Simulation summary

Q: What does r2SCAN+D4 give for monoclinic Al2Te4O11 [P2_1/c, #14]?
A: The shear modulus is 43 GPa and the Young's modulus is 105 GPa.

Q: What does r2SCAN meta-GGA give for rhombohedral magnesium cyanamide (MgCN2) [R-3m, #166]?
A: The electronic permittivity by r2SCAN is 3.21.

Task: estimate the r2SCAN meta-GGA result for the (0001) surface of hexagonal Y3Sc2Ge3 [P6_3/mcm, #193].
Answer: adsorption energy of whole CH4 in r2SCAN -0.35 eV

Q: What does r2SCAN meta-GGA give for the (1 3 0) surface of orthorhombic ScMg2Pt [Cmcm, #63] (remark: perhaps lowered by a distortion)?
A: The surface energy is 1.06 J/m².

Q: What does r2SCAN+rVV10 give for tetragonal MgGa2SnAs4 [I-4, #82]?
A: The density is 4.88 g/cm³, the energy above competing phases is 20 meV/atom and the cohesive energy is 3.35 eV/atom.

Q: What does an estimate of Ce³⁺'s light (r2SCAN+U ΔSCF and a learned potential's force constants) give for Gd2Sn2O7 [Fd-3m]?
A: The estimated Stokes shift of Ce³⁺ is 0.29 eV and the estimated width of each of Ce³⁺'s two emission bands at 300 K is 234 meV.

Task: estimate the the study of adsorption in BEEF-vdW (on RPBE's structures) result for the (001) surface of ZrVN [P4/nmm] (slab: large).
Answer: spread of the adsorption energy of O over BEEF-vdW's ensemble 0.37 eV

Task: estimate the r2SCAN meta-GGA result for tetragonal ordered RhIn0.75Ga0.25 [P4/mmm, #123].
Answer: bulk modulus 179 GPa

Task: estimate the the study of adsorption in HSE06+D4 (starting from r2SCAN+rVV10's structures) result for the (010) surface of Cs3GeSe3 [C2/c] (slab: large).
Answer: adsorption energy of CO by HSE06+D4 -0.30 eV

Q: What does r2SCAN meta-GGA give for CaPd3Sb2 [C2/m]?
A: The formation energy is -0.74 eV per atom.

Q: What does r2SCAN meta-GGA give for cubic iridium monosilicide (IrSi) [P2_13, #198]?
A: The shear modulus is 95 GPa and the Young's modulus is 255 GPa.

Task: estimate the r2SCAN meta-GGA result for orthorhombic Sm2Ir3Ga9 [Cmcm, #63] (remark: 4f moments left out).
Answer: net magnetic moment 0.00 μB per atom

Task: estimate the DD-r2SCANH with spin-orbit coupling result for sanmartinite (zinc tungstate).
Answer: calculated band gap 4.99 eV

Task: estimate the r2SCAN+rVV10 result for SrSb2P [C2/m].
Answer: net magnetic moment 0.00 μB per atom

Task: estimate the r2SCAN meta-GGA result for the (1 0 2) surface of orthorhombic CaPb2O3 [Pnma, #62].
Answer: surface energy 0.40 J/m²

Q: What does HSE06+D3 give for trigonal Ga35BSe36 [P3m1, #156]?
A: The volume is 23.4 Å³ per atom.

Task: estimate the r2SCAN meta-GGA result for the (0 1 2) surface of triclinic Mg2Ag6Ga3 [P-1, #2].
Answer: work function 4.30 eV

Task: estimate the r2SCAN meta-GGA result for rhombohedral silver orthoborate (Ag3BO3) [R-3c, #167].
Answer: formation energy -1.03 eV per atom

Task: estimate the r2SCAN meta-GGA result for orthorhombic Y3Ag4Al4 [Immm, #71].
Answer: density 5.88 g/cm³, energy above competing phases 57 meV/atom, cohesive energy 3.87 eV/atom and states at Fermi level 0.48 per eV per atom

Task: estimate the r2SCAN+rVV10 result for InI2Br [P1].
Answer: volume 36.7 Å³ per atom

Q: What does the study of a defect (r2SCAN, against HSE06's band edges) give for the Ag_i defect in vysotskite (palladium sulfide) [P4_2/m, #84]?
A: The defect's formation energy in mid-gap, under the growth that favours it is 1.39 eV and the interstitial's formation energy in mid-gap, from its element is 1.39 eV.

Q: What does r2SCAN meta-GGA give for hexagonal BaRh6B4 [P6/mmm, #191]?
A: The formation energy is -0.43 eV per atom.

Q: What does r2SCAN meta-GGA give for the (0001) surface of KMgAsO4 [R-3]?
A: The surface energy is 0.20 J/m².

Task: estimate the r2SCAN meta-GGA result for monoclinic YCuTe2 [P2/m, #10].
Answer: formation energy -1.07 eV per atom

Task: estimate the r2SCAN+rVV10 result for orthorhombic CaSc2S4 [Pnma, #62].
Answer: elongation of the equilibrium shape 1.014, flatness of the equilibrium shape 1.14, share of the equilibrium shape on its main form of face 37 %, mean surface energy of the equilibrium shape 0.88 J/m², formation energy of a 5 nm particle -2.158 eV per atom and sphericity of the equilibrium shape 0.93

Q: What does r2SCAN meta-GGA give for the (0001) surface of rhombohedral Li3Rh2Bi2 [R3m, #160] (remark: perhaps lowered by a distortion)?
A: The surface energy is 0.63 J/m².

Task: estimate the r2SCAN+rVV10 result for a neutral Te vacancy in La3InTe2 [Immm].
Answer: change of the net moment by a vacancy 0.00 μB

Q: What does r2SCAN+rVV10 give for trigonal Ti3O [P-31c, #163]?
A: The net magnetic moment is 0.00 μB per atom.

Q: What does r2SCAN meta-GGA give for orthorhombic KVMoO6 [Pnma, #62]?
A: The density is 3.65 g/cm³, the energy above competing phases is 19 meV/atom and the cohesive energy is 5.47 eV/atom.

Q: What does RPBE give for the (02-21) surface of trigonal PdAuSn2 [P-3m1, #164] (remark: perhaps lowered by a distortion)?
A: The surface energy is 0.57 J/m².

Q: What does r2SCAN+rVV10 give for monoclinic GaSiO3 [C2/c, #15]?
A: The density is 4.37 g/cm³, the energy above competing phases is 174 meV/atom and the cohesive energy is 5.63 eV/atom.

Task: estimate the r2SCAN meta-GGA result for monoclinic Gd5Si2BO13 [Pm, #6].
Answer: volume 12.2 Å³ per atom